Simulation summary

compound; system; functional; remark; result
clean GaP(001)-(2×4) mixed-dimer reconstruction; "reaction H2S(g) → SH* + H* (dissociative adsorption; SH goes to the Ga atom and H to the P atom) at the two atoms of one dimer (bare Ga and bare P), slab area 2.36 nm² per cell"; r2SCAN+rVV10; this method missed its lab check on barriers; "energy barrier relative to the adsorbed reactants 0.27 eV; barrier height measured from the separated reactants -0.31 eV; reverse activation energy 0.99 eV"
α-cristobalite SiO2(101) surface with a coverage of 4.9 F/nm²; "etch step (*O)2SiF2 + Cl2(g) → (*O)SiClF2 + *OCl (Cl2 breaking the Si-O back bond; once the site has reacted with 1 HF), supercell cross-section 1.63 nm²"; RPBE//r2SCAN+rVV10; "r2SCAN+rVV10 missed its lab check on barriers; a higher saddle may lie on the way; a lower path may exist"; "activation barrier relative to the adsorbed reactants 2.51 eV; energy of the transition state with respect to the infinitely separated reactants 2.68 eV; reverse activation energy 1.05 eV; overall energy barrier (largest rise from any state to a later one) 2.68 eV"
bare wurtzite ZnO(10-10); reaction H2O → OH* + H* (dissociative adsorption), 1.34 nm² cell; r2SCAN+rVV10; "this method missed its lab check on barriers; a higher saddle may lie on the way; a lower path may exist"; "energy barrier relative to the adsorbed reactants 0.59 eV; barrier height measured from the separated reactants -0.71 eV; reverse activation energy 0.61 eV"
clean GaSb (110); reaction Mg (adatom) + Ga (top layer) → Mg (top layer) + Ga (adatom) (an adatom's exchange into the top layer), periodic surface cell, 1.58 nm²; HSE06-D3(BJ)//r2SCAN+rVV10; not checked against measurements; "activation energy (largest minimum-to-saddle rise) 0.78 eV; reverse reaction barrier, largest minimum-to-saddle-point rise 0.64 eV"
β-Si3N4(0001) surface with 6.0 Cl atoms and 6.0 NH groups per nm²; etch step (*N)2(*NH)SiCl + H2O(g) → (*N)(*NH)SiCl(OH) + *NH (H2O breaking the Si-N back bond (to *N)), supercell cross-section 1.50 nm²; r2SCAN+rVV10; this method missed its lab check on barriers; "activation barrier relative to the adsorbed reactants 2.28 eV; energy of the transition state with respect to the infinitely separated reactants 2.11 eV; reverse activation energy 1.67 eV"
hydrogen-terminated germanium (111) with one Ge-H bond per top-layer atom; etch step (*Ge)3Ge(OCH3) + H2O(g) → (*Ge)2Ge(OCH3)(OH) + *GeH (H2O breaking the Ge-Ge back bond), supercell cross-section 1.25 nm²; RPBE//r2SCAN+rVV10; r2SCAN+rVV10 missed its lab check on barriers; "activation barrier relative to the adsorbed reactants 2.36 eV; energy of the transition state with respect to the infinitely separated reactants 2.28 eV; reverse activation energy 1.00 eV"
fluorinated monoclinic HfO2(-111), with 18.3 F per nm²; ligand transfer F* + SiH4 → H* + SiH3F, which hands H to a top Hf atom (originally bonded to 5 F and 3 O), 1.31 nm² cell; HSE06-D3(BJ)//r2SCAN+rVV10; "r2SCAN+rVV10 missed its lab check on barriers; the starting site has a lower form; the surface is metastable, as it has a lower form"; "activation barrier relative to the adsorbed state 1.07 eV; ETS − E_separated reactants 0.72 eV; Ea,rev (from the adsorbed products) 0.06 eV"
H-covered 4H-SiC(0001) with one adatom bound to each topmost Si; etch step (*C)3Si• + CH3F(g) → (*C)3SiF + CH3(g) (the dangling bond taking F from CH3F), supercell cross-section 0.98 nm²; HSE06-D3(BJ)//r2SCAN+rVV10 with a ωB97M-V cluster correction; "r2SCAN+rVV10 missed its lab check on barriers; a barrierless path may exist; on the hexagonally stacked one of this polytype's two terraces; semilocal DFT tends to lower or remove radicals' barriers"; "activation barrier relative to the adsorbed reactants 0.72 eV; energy of the transition state with respect to the infinitely separated reactants 0.61 eV; reverse barrier height measured from the adsorbed product state 2.62 eV"
clean GaN (10-10); "reaction Ga(CH3)3(g) → Ga(CH3)2* + CH3* (dissociative adsorption; Ga(CH3)2 goes to the N atom and CH3 to the Ga atom) at two top atoms that face each other across a trough (bare Ga and bare N), periodic surface cell, 1.32 nm²"; rev-vdW-DF2//r2SCAN+rVV10; r2SCAN+rVV10 missed its lab check on barriers; "activation barrier relative to the adsorbed state 0.02 eV; ETS − E(separated reactants) -1.33 eV; reverse activation energy 0.39 eV"
dimerized Si(100)-(2×1) with one terminal Si-Cl bond per dimer atom; "etch step (*Si)2(*SiCl)SnCl + Cl2(g) → (*Si)2SnCl2 + *SiCl2 (Cl2 breaking the Sn-Si dimer bond; Sn in place of the reacting Si atom), supercell cross-section 1.18 nm²"; RPBE//r2SCAN+rVV10; "r2SCAN+rVV10 missed its lab check on barriers; a lower path may exist; a spin crossing wasn't calculated; a state is metallic, and so sensitive to the k-mesh; its electronic state is in doubt"; "activation barrier relative to the adsorbed reactants 1.60 eV; energy of the transition state with respect to the infinitely separated reactants 1.74 eV; overall energy barrier (largest rise from any state to a later one) 1.74 eV"
amorphous HfF4 model; ligand transfer F* + Ga(CH3)3 → CH3* + GaF(CH3)2, which hands CH3 to a top Hf atom (originally bonded to 6 F), 1.39 nm^2 surface supercell; rev-vdW-DF2//r2SCAN+rVV10; "r2SCAN+rVV10 missed its lab check on barriers; a higher saddle may lie on the way; one site of one small amorphous model"; "activation barrier relative to the adsorbed state 0.04 eV; ETS − E_separated reactants -0.66 eV; Ea,rev (from the adsorbed products) 0.04 eV"
(111) CaF2; ligand transfer F* + AlCl(CH3)2 → CH3* + AlFCl(CH3), which hands CH3 to a top Ca atom (originally bonded to 7 F), 1.52 nm^2 surface supercell; ωB97M-V//r2SCAN+rVV10; "r2SCAN+rVV10 missed its lab check on barriers; a lower path may exist; no saddle was found; the barrier may be largely the molecule's release from another site"; activation barrier relative to the adsorbed state 2.93 eV
clean Ge(001) 2×1; "reaction SiH3CH3(g) → SiH2CH3* + H* (dissociative adsorption; SiH2CH3 goes to the P atom and H to the Ge atom) at the two atoms of one dimer (bare Ge and bare P), periodic surface cell, 2.56 nm²"; rev-vdW-DF2//r2SCAN+rVV10; r2SCAN+rVV10 missed its lab check on barriers; "activation barrier relative to the adsorbed state 0.47 eV; ETS − E(separated reactants) 0.11 eV; reverse activation energy 1.34 eV"
diamond(111) bearing one H atom on each of its top C atoms; etch step (*C)3CH + CH3(g) → (*C)3C• + CH4(g) (CH3• taking H), supercell cross-section 0.88 nm²; HSE06-D3(BJ)//r2SCAN+rVV10; "this method missed its lab check on barriers; semilocal DFT tends to lower or remove radicals' barriers"; "activation barrier relative to the adsorbed reactants 0.38 eV; energy of the transition state with respect to the infinitely separated reactants 0.26 eV; reverse barrier height measured from the adsorbed product state 0.70 eV"
Si0.5Ge0.5(100) (2×1) reconstruction with one Cl on each atom of the dimers; "etch step (*Si)GeCl3 + Cl(g) → *Si• + GeCl4(g) (Cl• breaking the last Ge-Si back bond, from the Ge side; once the site has reacted with 2 Cl2), Ge site, starting bonds (Å): Cl 2.17, Cl 2.17, Cl 2.17, Si 2.52, cell 1.22 nm²"; RPBE//r2SCAN+rVV10; "r2SCAN+rVV10 missed its lab check on barriers; includes the strain of a crowded layer; one random arrangement of the alloy; semilocal DFT tends to lower or remove radicals' barriers"; "activation barrier relative to the adsorbed state 0.41 eV; effective barrier including desorption, defined as the largest rise from any state to a later state 0.41 eV"
pristine W(110) surface; reaction SiH3(NiPr2) → SiH3* + NiPr2* (dissociative adsorption), periodic surface cell, 1.13 nm²; rev-vdW-DF2//r2SCAN+rVV10; r2SCAN+rVV10 missed its lab check on barriers; "activation barrier relative to the adsorbed state 0.52 eV; ETS − E(separated reactants) -2.61 eV; reverse activation energy 0.23 eV"
monoclinic ZrO2(-111) ALD starting surface with 4.5 bridging hydroxyls (OH) per nm²; reaction O-H* + TaCl5 → O-TaCl4* + HCl (first ligand exchange), periodic surface cell, 1.33 nm²; rev-vdW-DF2//r2SCAN+rVV10; "r2SCAN+rVV10 missed its lab check on barriers; a more strongly bound state lies off this path; the saddle covers only part of the step"; activation barrier relative to the adsorbed state 0.53 eV
amorphous-phase GeSe; reaction Ge-Se + NH3 → Ge-NH2 + H-Se of one molecule with one Ge-Se bond, for the bond that gave the lowest TS in the search; r2SCAN+rVV10; "barely checked against measurements; a learned potential made the glass; probably about 0.2 eV too low, to judge by coupled cluster on molecules"; ΔE‡ relative to the molecule's lowest minimum beside the bond 1.40 eV
clean GaSb(110); "reaction GaCl3(g) → GaCl2* + Cl* (dissociative adsorption; GaCl2 goes to the Sb atom and Cl to the Ga atom) at two bonded surface atoms (bare Ga and bare Sb), 1.58 nm² cell"; rev-vdW-DF2//r2SCAN+rVV10; r2SCAN+rVV10 missed its lab check on barriers; "activation barrier relative to the adsorbed state 0.78 eV; ETS − E(separated reactants) -1.10 eV; reverse activation energy 0.47 eV"
clean Ge(001) 2×1; "reaction SnH4(g) → SnH3* + H* (dissociative adsorption; SnH3 goes to the Sn atom and H to the Ge atom) at the two atoms of one dimer (bare Ge and bare Sn), periodic surface cell, 2.56 nm²"; HSE06-D3(BJ)//r2SCAN+rVV10; "r2SCAN+rVV10 missed its lab check on barriers; one fragment hasn't reached its own site"; "activation barrier relative to the adsorbed state 0.22 eV; ETS − E(separated reactants) -0.46 eV; overall energy barrier (largest rise from any state to a later one) 0.22 eV"
pristine Cu(111) surface; reaction N2H4 → NHNH2* + H* (dissociative adsorption), periodic surface cell, 0.88 nm²; RPBE//r2SCAN+rVV10; r2SCAN+rVV10 missed its lab check on barriers; "activation barrier relative to the adsorbed state 1.33 eV; ETS − E(separated reactants) 1.37 eV; reverse activation energy 1.00 eV; overall energy barrier (largest rise from any state to a later one) 1.37 eV"
hydroxylated α-Al2O3(0001) with 15.3 bridging OH per nm²; reaction O-H* + AlMe2Cl → O-AlMe2* + HCl (first ligand exchange), slab area 1.37 nm² per cell; r2SCAN+rVV10; "this method missed its lab check on barriers; a lower path may exist; the saddle may be that of another motion"; "energy barrier relative to the adsorbed reactants 1.34 eV; barrier height measured from the separated reactants -0.71 eV; Ea,rev (from adsorbed products) 0.25 eV; overall barrier for reaction and desorption, taken as the largest uphill energy difference from any earlier to any later state 1.69 eV"
amorphous Zn2SiO4; reaction Si-O + NH3 → Si-NH2 + H-O of one molecule with one Si-O bond, at one 1.6 Å bond picked for a low transition state, with the attacked Si bonded to 4 O, and the leaving O to 1 Si and 1 Zn at an angle of 109° to the bond; rev-vdW-DF2 on r2SCAN+rVV10 geometries; "barely checked against measurements; a learned potential made the glass; other bonds change too; probably about 0.2 eV too low, to judge by coupled cluster on molecules; the search is unsure in glasses with a metal; includes the molecule's move from another atom, where it may react more easily; leaves out any barrier to the bond's final parting"; ΔE‡ relative to the molecule's lowest minimum beside the bond 1.06 eV
GaAs(110) with adsorbed OH (one per top Ga) and H (one per top As); reaction O-H* + WF6 → O-WF5* + HF (first ligand exchange), periodic surface cell, 1.35 nm²; rev-vdW-DF2//r2SCAN+rVV10; r2SCAN+rVV10 missed its lab check on barriers; "activation barrier relative to the adsorbed state 0.91 eV; ETS − E(separated reactants) 0.05 eV; activation energy of the reverse reaction starting from the adsorbed products 1.43 eV; energetic span of the reaction path, desorption included (largest rise from any state to a later one) 0.91 eV"